Relaxed structures from a DFT study of these cases:
- Cu on Ga's site with added H near the interface of amorphous HfO2 on amorphous InGaZnO4
- Cu on Ga's site near the interface of amorphous HfO2 on amorphous InGaZnO4

They can include metastable forms and reference structures, such as a clean host or a free molecule. Learned potentials proposed many of the starting structures, and made any amorphous part.

A periodic cell (CuGa19HHf40In20O160Zn20, net moment 1 μB), relaxed in r2SCAN:
261
Lattice="11 0 0 0 11 0 0 0 26.3517" pbc="T T T"
O 7.876 1.051 0.061
O 6.06 8.396 0.104
In 1.73 9.318 0.239
O 4.39 5.704 0.425
O 5.193 0.081 0.467
Ga 0.873 4.342 0.716
O 3.448 8.27 0.666
In 9.53 2.16 0.897
O 10.38 5.596 0.885
Zn 5.25 2.021 0.993
O 0.22 7.963 1.128
O 7.633 9.785 1.537
Zn 6.992 7.49 1.578
O 7.186 5.418 1.7
In 4.865 9.566 1.827
In 1.894 1.048 1.915
In 9.706 9.561 1.868
O 0.758 10.297 1.86
O 0.769 2.85 1.988
O 1.856 5.375 1.979
Zn 7.273 0.588 2.103
O 3.673 2.164 2.199
Ga 9.004 5.513 2.241
In 3.654 6.608 2.185
O 8.79 7.458 2.31
O 6.627 2.412 2.359
Ga 0.672 6.779 2.484
O 9.237 3.664 2.646
O 9.263 0.865 2.667
O 5.378 7.743 2.774
O 3.224 10.456 2.821
Zn 2.97 3.789 2.895
Zn 6.209 4.196 2.931
O 2.01 7.83 3.147
O 4.524 4.914 3.473
O 5.862 10.847 3.45
O 10.477 5.936 3.642
Ga 1.656 9.626 3.591
Zn 4.253 0.946 3.712
In 0.118 3.849 3.795
Zn 8.174 2.439 3.86
O 10.335 9.294 3.932
O 1.242 0.619 4.106
O 7.701 5.971 4.533
In 9.137 7.608 4.527
In 10.205 0.373 4.613
O 2.014 4.022 4.581
In 5.831 7.153 4.73
Ga 6.827 10.372 4.919
O 6.783 3.276 5.008
O 3.732 6.877 5.003
O 7.293 8.64 5.018
O 10.206 2.638 5.196
O 8.174 0.669 5.264
O 3.771 1.726 5.398
O 2.137 9.468 5.449
In 3.66 4.846 5.55
Ga 7.295 4.794 5.902
In 2.062 0.618 6.107
Zn 5.449 2.168 6.08
Ga 3.058 8.061 6.19
O 5.673 5.597 6.323
O 6 0.071 6.44
O 9.932 7.529 6.476
O 10.992 10.726 6.5
Zn 0.414 8.796 6.795
Ga 10.645 3.06 6.945
O 4.774 8.509 6.865
Ga 7.755 0.983 7.129
O 0.092 4.778 7.41
O 8.37 4.884 7.396
O 1.828 7.441 7.391
O 1.02 1.928 7.596
O 3.301 4.516 7.562
Ga 9.778 6.108 7.585
Ga 4.899 10.17 7.634
O 6.499 2.308 7.694
Zn 5.593 6.95 7.733
O 9.221 2.153 7.765
O 3.168 10.772 7.779
Zn 1.75 5.616 8.079
O 8.479 10.571 8.082
In 10.425 0.389 8.432
O 7.24 7.238 8.688
O 0.628 9.562 8.861
In 7.856 3.483 8.975
Zn 2.017 2.249 9.172
Ga 4.237 4.509 9.229
O 5.819 10.551 9.198
O 4.566 6.395 9.281
O 10.282 6.72 9.313
In 7.614 9.149 9.277
Ga 2.417 9.993 9.323
Zn 5.551 1.553 9.433
O 3.919 2.672 9.517
O 6.099 4.392 10.018
O 3.617 8.861 10.034
O 2.376 5.428 10.069
Ga 10.921 8.365 10.09
O 7.332 1.876 10.212
O 2.221 0.475 10.354
O 10.191 0.917 10.404
O 9.245 3.954 10.467
Ga 3.155 7.137 10.476
In 6.354 6.531 10.552
O 9.298 9.059 10.636
Ga 9.694 5.701 10.749
O 1.354 2.78 10.944
O 1.366 7.892 11.128
O 6.568 8.694 11.115
Cu 5.437 10.274 11.133
In 8.433 0.581 11.356
Zn 0.696 0.597 11.604
O 5.255 1.173 11.578
In 3.348 1.895 11.609
Ga 1.684 4.453 11.605
O 8.209 6.36 11.598
Zn 6.449 2.927 11.793
O 0.026 5.273 11.932
O 4.536 6.787 11.924
H 3.693 9.285 11.953
O 3.458 3.985 12.11
In 9.812 3.22 12.402
In 8.519 8.392 12.549
O 0.274 9.953 12.591
O 4.279 9.631 12.659
O 7.942 2.109 12.877
Ga 4.469 5.227 12.892
Ga 0.983 8.303 12.989
O 8.059 10.462 13.027
O 6.141 4.419 13.12
O 10.748 1.558 13.189
O 2.59 0.986 13.333
Zn 5.442 8.143 13.295
O 10.337 7.476 13.406
O 1.988 6.701 13.488
O 1.171 3.911 13.593
Zn 7.728 5.696 13.636
O 7.134 7.523 13.79
O 9.38 4.568 13.969
Zn 10.25 10.707 13.966
Hf 0.207 5.699 14.135
Zn 3.193 10.327 14.209
Hf 1.388 2.13 14.464
Hf 7.413 0.951 14.614
O 4.255 5.518 14.722
O 1.845 8.874 14.727
O 5.642 2.238 15.058
O 4.655 8.272 15.144
Hf 2.974 7.118 15.277
Hf 5.658 4.215 15.384
O 8.954 10.866 15.398
O 0.655 0.308 15.531
O 7.331 5.175 15.642
O 8.409 2.339 15.72
O 6.075 10.82 15.699
O 2.857 2.598 15.841
O 1.631 5.628 15.844
O 0.061 2.789 15.928
O 10.175 5.996 15.911
O 3.368 10.705 16.096
Hf 9.165 4.251 16.187
Hf 4.515 1.264 16.523
Hf 9.983 1.149 16.58
Hf 5.772 9.018 16.689
Hf 1.265 9.725 16.733
O 7.471 8.081 16.902
O 2.366 7.859 17.125
O 10.768 8.25 17.126
O 5.372 4.249 17.322
Hf 0.569 6.397 17.444
Hf 1.753 3.35 17.476
O 10.867 4.328 17.652
O 5.022 7.37 17.793
O 10.463 10.596 17.832
O 8.281 4.62 17.948
O 5.837 1.451 18.033
Hf 6.717 6.099 18.119
Hf 9.003 8.758 18.127
O 9.317 1.988 18.303
O 3.457 2.275 18.262
O 2.222 10.255 18.356
O 5.106 9.88 18.491
O 1.014 1.971 18.65
O 2.095 5.139 18.554
O 7.961 10.421 18.572
Hf 3.526 8.491 18.992
Hf 5.207 3.204 19.146
O 8.085 7.181 19.17
Hf 9.809 3.791 19.306
O 10.569 6.113 19.315
Hf 9.643 0.433 19.647
Hf 6.293 0.227 19.737
Hf 2.542 0.839 19.679
O 5.813 5.299 19.671
O 1.646 7.766 19.679
O 9.953 8.893 19.972
O 6.833 2.501 20.157
O 4.546 1.26 20.364
Hf 1.373 5.762 20.374
O 8.61 4.789 20.534
O 0.488 0.161 20.61
O 4.26 7.582 20.623
O 2.992 9.917 20.602
O 0.413 4.028 20.721
O 9.666 2.215 20.77
O 4.157 3.821 20.782
O 8.089 0.172 20.933
Hf 9.243 6.703 20.895
Hf 0.772 9.112 21.031
O 2.256 1.988 21.381
O 5.97 9.908 21.43
Hf 4.669 5.714 21.575
Hf 7.533 3.525 21.732
O 0.15 7.015 21.747
O 7.885 7.824 21.849
Hf 0.366 2.237 21.875
O 2.545 5.93 21.98
Hf 4.17 9.218 22.241
Hf 4.117 2.325 22.314
O 6.508 5.195 22.267
Hf 7.888 9.773 22.397
O 2.066 8.683 22.591
O 10.059 9.542 22.567
O 4.021 0.215 22.834
O 6.152 2.413 22.871
O 8.954 5.641 22.861
O 5.077 7.377 23.073
O 4.144 4.281 23.202
O 8.703 2.892 23.266
Hf 1.526 6.957 23.449
O 0.598 0.809 23.451
O 0.398 3.393 23.52
Hf 7.248 6.714 23.552
O 8.508 0.106 24.018
O 7.246 8.753 24.115
O 3.254 2.111 24.289
Hf 9.681 4.421 24.351
Hf 10.392 10.409 24.373
O 3.956 9.258 24.501
O 6.115 0.302 24.564
Hf 7.3 1.994 24.583
O 0.093 6.016 24.602
O 2.951 6.335 24.698
Hf 4.119 0.234 24.863
O 5.892 5.831 24.872
O 0.611 8.624 24.887
Hf 1.193 2.056 25.003
Hf 3.997 4.341 25.168
O 8.486 6.346 25.263
Hf 4.583 7.415 25.304
O 8.229 3.607 25.618
O 5.564 3.056 25.72
Hf 7.269 10.023 25.791
O 10.788 0.797 25.922
O 10.738 3.336 25.927
Hf 10.155 7.267 25.874
O 9.299 9.245 25.911
O 2.255 3.687 26.002
O 2.381 0.385 26.113
Zn 6.842 4.832 26.25

A periodic cell (CuGa19HHf40In20O160Zn20, net moment 1 μB), relaxed in r2SCAN:
261
Lattice="11 0 0 0 11 0 0 0 26.3517" pbc="T T T"
O 7.884 1.059 0.057
O 6.063 8.412 0.086
In 1.732 9.337 0.235
O 4.404 5.703 0.411
O 5.203 0.099 0.459
O 3.45 8.283 0.649
Ga 0.883 4.352 0.715
In 9.539 2.168 0.885
O 10.392 5.605 0.886
Zn 5.249 2.034 0.977
O 0.225 7.973 1.138
Zn 7.001 7.485 1.535
O 7.644 9.785 1.527
O 7.192 5.418 1.682
In 4.883 9.574 1.805
In 1.903 1.068 1.904
In 9.713 9.556 1.867
O 0.769 10.304 1.873
O 0.779 2.867 1.992
O 1.867 5.391 1.978
Zn 7.277 0.592 2.082
In 3.651 6.626 2.137
O 3.681 2.196 2.197
Ga 9.009 5.515 2.235
O 8.781 7.452 2.312
O 6.619 2.413 2.354
Ga 0.682 6.793 2.497
O 9.245 3.67 2.636
O 9.258 0.887 2.669
O 5.38 7.739 2.732
O 3.246 10.486 2.792
Zn 2.99 3.819 2.902
Zn 6.207 4.194 2.901
O 2.029 7.839 3.158
O 5.876 10.841 3.432
O 4.555 4.962 3.492
O 10.485 5.943 3.645
Ga 1.712 9.647 3.58
Zn 4.283 0.966 3.694
Zn 8.182 2.431 3.833
In 0.119 3.854 3.796
O 10.287 9.293 3.938
O 1.239 0.63 4.094
O 7.723 5.915 4.513
In 9.115 7.599 4.527
In 10.203 0.364 4.605
O 2.021 4.051 4.575
In 5.844 7.04 4.636
Ga 6.831 10.333 4.896
O 6.811 3.236 5.011
O 7.232 8.584 5.03
O 3.777 6.91 5.054
O 10.213 2.636 5.195
O 8.174 0.623 5.264
O 3.773 1.753 5.373
O 2.206 9.519 5.427
In 3.644 4.867 5.573
Ga 7.319 4.751 5.899
In 2.051 0.655 6.082
Zn 5.446 2.178 6.073
Ga 3.044 8.085 6.202
O 5.69 5.554 6.309
O 5.979 0.056 6.396
O 9.875 7.524 6.486
O 10.991 10.713 6.494
Zn 0.358 8.784 6.79
Ga 10.634 3.064 6.95
Ga 7.74 0.977 7.112
O 4.643 8.492 7.145
O 1.756 7.427 7.317
O 0.073 4.78 7.416
O 8.36 4.87 7.411
O 1.007 1.928 7.598
O 3.283 4.534 7.579
Ga 9.757 6.109 7.607
Ga 4.886 10.251 7.619
O 9.206 2.144 7.749
O 6.481 2.281 7.694
Zn 5.652 6.878 7.718
O 3.145 10.848 7.765
Zn 1.727 5.632 8.098
O 8.434 10.561 8.081
In 10.383 0.38 8.42
O 7.257 7.225 8.702
O 0.587 9.549 8.848
H 3.941 8.352 8.857
In 7.843 3.462 8.986
Zn 2.022 2.247 9.167
Ga 4.234 4.5 9.245
O 5.725 10.529 9.236
O 4.57 6.374 9.299
O 10.311 6.71 9.331
In 7.559 9.16 9.299
Ga 2.338 10.055 9.252
Zn 5.544 1.525 9.477
O 3.915 2.665 9.513
O 3.486 8.663 9.667
O 6.103 4.369 10.043
O 2.338 5.402 10.085
Ga 10.92 8.363 10.118
O 7.345 1.839 10.197
O 2.255 0.426 10.387
O 10.208 0.89 10.395
O 9.244 3.936 10.47
In 6.346 6.527 10.579
Ga 3.096 7.052 10.632
O 9.288 9.043 10.629
Ga 9.687 5.686 10.753
O 1.366 2.737 10.945
O 1.428 7.965 11.133
O 6.551 8.677 11.111
Cu 5.337 10.256 11.243
In 8.448 0.575 11.362
Zn 0.706 0.602 11.628
O 5.265 1.217 11.6
In 3.354 1.894 11.629
Ga 1.662 4.406 11.637
O 8.21 6.344 11.607
Zn 6.432 2.933 11.797
O 0.022 5.268 11.934
O 4.503 6.778 11.925
O 3.455 3.989 12.112
In 9.768 3.224 12.431
In 8.524 8.38 12.543
O 0.242 9.951 12.584
O 4.401 9.67 12.743
O 7.915 2.106 12.877
Ga 4.458 5.231 12.914
Ga 1.02 8.343 13.015
O 8.096 10.456 13.033
O 6.137 4.433 13.134
O 10.71 1.56 13.191
O 2.542 0.994 13.316
O 10.364 7.484 13.389
Zn 5.487 8.279 13.352
O 1.997 6.698 13.466
O 1.156 3.902 13.595
Zn 7.715 5.705 13.659
O 7.135 7.527 13.792
O 9.371 4.584 13.979
Zn 10.194 10.701 13.951
Hf 0.212 5.714 14.13
Zn 3.323 10.345 14.141
Hf 1.364 2.111 14.475
Hf 7.383 0.949 14.619
O 4.248 5.504 14.74
O 1.873 8.879 14.722
O 5.617 2.237 15.066
O 4.691 8.23 15.242
Hf 2.988 7.132 15.268
Hf 5.662 4.216 15.395
O 8.91 10.856 15.414
O 0.616 0.308 15.518
O 8.381 2.342 15.713
O 7.333 5.181 15.665
O 6.055 10.824 15.728
O 2.831 2.595 15.845
O 1.635 5.649 15.832
O 0.025 2.788 15.931
O 10.179 6.001 15.912
O 3.318 10.732 16.055
Hf 9.178 4.249 16.189
Hf 4.5 1.254 16.527
Hf 9.952 1.139 16.574
Hf 5.813 9.015 16.726
Hf 1.307 9.747 16.701
O 7.508 8.062 16.905
O 2.393 7.863 17.126
O 10.796 8.265 17.113
O 5.371 4.261 17.331
Hf 0.585 6.413 17.434
Hf 1.754 3.353 17.482
O 10.883 4.339 17.65
O 10.467 10.605 17.835
O 5.068 7.387 17.862
O 5.841 1.462 18.033
O 8.301 4.615 17.957
Hf 6.743 6.1 18.125
Hf 9.032 8.763 18.122
O 9.318 1.994 18.301
O 3.459 2.275 18.261
O 2.24 10.272 18.346
O 2.113 5.144 18.549
O 5.101 9.906 18.497
O 7.962 10.415 18.565
O 1.016 1.992 18.677
Hf 3.541 8.499 18.992
Hf 5.213 3.21 19.142
O 8.111 7.183 19.173
Hf 9.827 3.794 19.303
O 10.589 6.123 19.313
Hf 9.659 0.439 19.642
Hf 6.304 0.242 19.731
Hf 2.548 0.845 19.679
O 5.838 5.295 19.682
O 1.663 7.773 19.679
O 9.971 8.898 19.973
O 6.84 2.503 20.154
O 4.553 1.27 20.366
Hf 1.39 5.767 20.366
O 8.635 4.794 20.54
O 0.499 0.168 20.612
O 4.27 7.596 20.634
O 2.992 9.924 20.604
O 0.427 4.038 20.727
O 9.679 2.22 20.766
O 4.159 3.831 20.776
O 8.103 0.177 20.925
Hf 9.263 6.713 20.891
Hf 0.791 9.119 21.027
O 2.266 1.994 21.386
O 5.981 9.92 21.431
Hf 4.686 5.72 21.567
Hf 7.542 3.535 21.721
O 0.167 7.024 21.746
O 7.897 7.832 21.843
Hf 0.376 2.246 21.87
O 2.559 5.937 21.976
Hf 4.181 9.227 22.235
Hf 4.127 2.334 22.305
O 6.524 5.205 22.268
Hf 7.899 9.78 22.387
O 2.078 8.691 22.596
O 10.07 9.548 22.568
O 4.029 0.228 22.83
O 6.164 2.421 22.868
O 8.973 5.658 22.866
O 5.09 7.389 23.075
O 4.159 4.29 23.194
O 8.717 2.903 23.254
Hf 1.537 6.961 23.439
O 0.609 0.817 23.452
O 0.41 3.401 23.52
Hf 7.268 6.723 23.548
O 8.521 0.118 24.015
O 7.266 8.763 24.11
O 3.268 2.127 24.29
Hf 9.697 4.427 24.342
Hf 10.405 10.415 24.367
O 3.969 9.271 24.493
O 6.127 0.308 24.554
Hf 7.316 1.999 24.569
O 0.109 6.022 24.603
O 2.963 6.338 24.692
Hf 4.131 0.244 24.854
O 5.909 5.842 24.864
O 0.622 8.632 24.89
Hf 1.204 2.066 25
Hf 4.003 4.344 25.156
O 8.498 6.362 25.268
Hf 4.594 7.422 25.278
O 8.245 3.609 25.609
O 5.579 3.068 25.711
Hf 7.287 10.032 25.778
O 10.803 0.805 25.927
O 10.751 3.345 25.926
Hf 10.17 7.272 25.873
O 9.313 9.253 25.91
O 2.264 3.695 26.004
O 2.392 0.397 26.112
Zn 6.851 4.829 26.232

A periodic cell (CuGa19HHf40In20O160Zn20, net moment 1 μB), relaxed in r2SCAN:
261
Lattice="11 0 0 0 11 0 0 0 26.3517" pbc="T T T"
O 7.873 1.052 0.066
O 6.055 8.393 0.104
In 1.724 9.313 0.243
O 4.383 5.703 0.431
O 5.185 0.08 0.47
Ga 0.861 4.342 0.712
O 3.442 8.269 0.669
In 9.53 2.157 0.905
O 10.364 5.591 0.874
Zn 5.245 2.02 0.999
O 0.212 7.958 1.127
O 7.621 9.787 1.539
Zn 6.979 7.488 1.582
O 7.175 5.417 1.702
In 4.853 9.57 1.835
In 1.882 1.048 1.913
In 9.694 9.561 1.865
O 0.746 10.296 1.855
O 0.749 2.847 1.98
O 1.843 5.376 1.974
Zn 7.267 0.591 2.113
O 3.659 2.165 2.191
Ga 8.993 5.512 2.235
In 3.644 6.607 2.192
O 8.782 7.458 2.302
O 6.614 2.41 2.374
Ga 0.663 6.779 2.486
O 9.222 3.661 2.639
O 9.255 0.857 2.664
O 5.368 7.746 2.774
O 3.207 10.462 2.824
Zn 2.957 3.787 2.889
Zn 6.202 4.199 2.943
O 1.998 7.834 3.142
O 4.509 4.91 3.468
O 5.846 10.848 3.45
O 10.462 5.934 3.634
Ga 1.632 9.628 3.583
Zn 4.245 0.956 3.71
In 0.103 3.847 3.788
Zn 8.163 2.454 3.879
O 10.332 9.294 3.927
O 1.216 0.637 4.096
O 7.684 5.978 4.531
In 9.124 7.61 4.52
In 10.182 0.374 4.606
O 1.996 4.024 4.569
In 5.816 7.17 4.734
Ga 6.806 10.379 4.925
O 6.763 3.288 5.021
O 3.712 6.88 4.981
O 7.286 8.651 5.006
O 10.165 2.653 5.185
O 8.154 0.675 5.264
O 3.755 1.749 5.386
O 2.11 9.48 5.436
In 3.643 4.854 5.536
Ga 7.276 4.81 5.909
In 2.039 0.638 6.085
Zn 5.424 2.18 6.099
Ga 3.039 8.07 6.165
O 5.657 5.619 6.323
O 5.979 0.085 6.441
O 9.921 7.538 6.465
O 10.96 10.735 6.491
O 4.763 8.536 6.805
Zn 0.398 8.81 6.774
Ga 10.605 3.087 6.932
Ga 7.726 0.997 7.127
O 0.079 4.796 7.399
O 8.363 4.889 7.395
O 1.811 7.466 7.373
O 3.27 4.528 7.542
O 0.984 1.946 7.566
Ga 9.76 6.125 7.581
Ga 4.863 10.179 7.625
O 6.478 2.309 7.711
Zn 5.613 7.009 7.71
O 9.196 2.165 7.758
O 3.136 10.814 7.751
Zn 1.735 5.654 8.081
O 8.431 10.6 8.115
In 10.392 0.402 8.417
O 7.264 7.286 8.653
O 0.612 9.588 8.854
In 7.841 3.49 8.987
Zn 2.015 2.35 9.083
Ga 4.265 4.56 9.171
O 4.574 6.443 9.234
O 5.722 10.54 9.221
O 10.301 6.716 9.308
In 7.568 9.19 9.329
Ga 2.393 10.023 9.292
Zn 5.549 1.532 9.46
O 3.922 2.712 9.457
O 6.102 4.437 9.943
O 3.671 8.896 9.876
O 2.399 5.482 10.04
Ga 10.937 8.36 10.078
O 7.316 1.896 10.245
O 2.207 0.499 10.344
O 10.142 0.939 10.392
O 9.287 3.932 10.446
In 6.38 6.544 10.517
Ga 3.208 7.201 10.479
O 9.332 9.068 10.642
Ga 9.714 5.683 10.735
O 1.367 2.838 10.883
Cu 4.954 10.138 11.032
O 1.423 7.935 11.088
O 6.624 8.658 11.146
In 8.383 0.543 11.343
Zn 0.65 0.55 11.512
In 3.329 1.973 11.478
O 5.214 1.199 11.577
Ga 1.705 4.518 11.552
O 8.228 6.31 11.592
Zn 6.422 2.848 11.863
O 0.052 5.29 11.923
O 4.565 6.775 11.868
O 3.431 4.021 12.126
In 9.843 3.196 12.38
In 8.514 8.346 12.523
O 0.409 9.993 12.63
O 4.288 9.61 12.697
O 7.98 2.066 12.899
Ga 4.484 5.255 12.874
Ga 1.073 8.32 12.968
O 8.167 10.437 13.048
O 10.86 1.541 13.138
O 6.129 4.378 13.109
Zn 5.508 8.261 13.184
O 10.388 7.509 13.37
O 2.966 1.234 13.493
O 2.021 6.694 13.475
O 1.142 3.91 13.626
Zn 7.714 5.666 13.61
O 7.114 7.492 13.779
H 3.817 1.549 13.852
O 9.391 4.555 13.944
Zn 10.24 10.679 13.931
Hf 0.212 5.722 14.118
Zn 3.474 10.093 14.296
Hf 1.335 2.161 14.518
Hf 7.417 0.909 14.622
O 4.282 5.519 14.716
O 1.855 8.839 14.773
O 5.549 2.197 15.015
O 4.653 8.303 15.19
Hf 2.994 7.106 15.285
Hf 5.649 4.189 15.373
O 8.955 10.838 15.406
O 0.643 0.317 15.53
O 7.332 5.134 15.616
O 8.37 2.312 15.727
O 6.075 10.816 15.74
O 1.636 5.638 15.841
O 2.827 2.61 15.883
O 0.005 2.786 15.915
O 10.176 5.987 15.9
O 3.335 10.733 16.095
Hf 9.168 4.241 16.163
Hf 9.961 1.122 16.589
Hf 4.513 1.253 16.572
Hf 5.808 8.993 16.717
Hf 1.287 9.725 16.718
O 7.503 8.041 16.906
O 2.386 7.845 17.15
O 10.782 8.247 17.124
O 5.369 4.205 17.311
Hf 0.576 6.397 17.438
Hf 1.771 3.355 17.524
O 10.884 4.321 17.65
O 5.052 7.359 17.814
O 10.468 10.588 17.84
O 8.295 4.615 17.932
O 5.856 1.445 18.053
Hf 6.739 6.088 18.127
Hf 9.021 8.746 18.135
O 9.314 1.975 18.308
O 3.466 2.26 18.29
O 2.233 10.254 18.357
O 5.106 9.878 18.495
O 2.112 5.145 18.568
O 7.962 10.403 18.57
O 1.015 1.97 18.673
Hf 3.527 8.486 18.996
Hf 5.223 3.199 19.164
O 8.087 7.175 19.186
Hf 9.815 3.779 19.299
O 10.571 6.115 19.311
Hf 9.651 0.422 19.657
Hf 2.544 0.824 19.699
O 5.82 5.279 19.666
O 1.647 7.768 19.694
Hf 6.3 0.217 19.752
O 9.957 8.896 19.98
O 6.843 2.498 20.176
O 4.556 1.251 20.38
Hf 1.37 5.768 20.381
O 8.609 4.778 20.518
O 0.496 0.153 20.617
O 4.259 7.571 20.627
O 2.996 9.91 20.61
O 0.412 4.029 20.718
O 9.674 2.207 20.771
O 4.158 3.815 20.789
O 8.094 0.16 20.934
Hf 9.244 6.687 20.901
Hf 0.771 9.108 21.044
O 2.26 1.985 21.392
O 5.974 9.897 21.438
Hf 4.663 5.707 21.58
Hf 7.546 3.531 21.746
O 0.146 7.009 21.755
Hf 0.369 2.241 21.881
O 7.896 7.815 21.86
O 2.54 5.924 21.988
Hf 4.123 2.321 22.323
O 6.503 5.195 22.266
Hf 4.171 9.211 22.25
Hf 7.892 9.763 22.404
O 2.068 8.677 22.599
O 10.06 9.539 22.573
O 4.022 0.209 22.84
O 6.157 2.418 22.88
O 8.942 5.611 22.851
O 5.074 7.371 23.078
O 4.142 4.278 23.208
O 8.714 2.877 23.273
O 0.593 0.809 23.453
O 0.403 3.397 23.523
Hf 1.523 6.952 23.457
Hf 7.241 6.708 23.556
O 8.504 0.1 24.022
O 7.24 8.75 24.118
O 3.255 2.109 24.296
Hf 9.676 4.418 24.358
Hf 10.39 10.409 24.38
O 3.955 9.254 24.505
O 6.111 0.302 24.569
Hf 7.303 1.99 24.588
O 0.086 6.014 24.602
O 2.947 6.331 24.704
Hf 4.115 0.229 24.87
O 5.887 5.827 24.878
O 0.605 8.621 24.89
Hf 1.19 2.053 25.005
Hf 3.99 4.339 25.174
O 8.484 6.346 25.25
Hf 4.58 7.411 25.312
O 8.218 3.611 25.615
O 5.559 3.059 25.73
Hf 7.261 10.022 25.796
O 10.786 0.794 25.925
O 10.73 3.329 25.924
Hf 10.147 7.267 25.874
O 9.292 9.245 25.915
O 2.246 3.685 26.004
O 2.374 0.38 26.113
Zn 6.821 4.817 26.259
